DFT results

r²SCAN predicts that SnCrRb2Te4 in #23 has a calculated bandgap energy of 0.46 eV.
an optimally tuned hybrid with spin-orbit coupling gives hexagonal Y2O2S a calculated bandgap energy of 4.93 eV. In experiments on it, the band gap is 4.7 eV.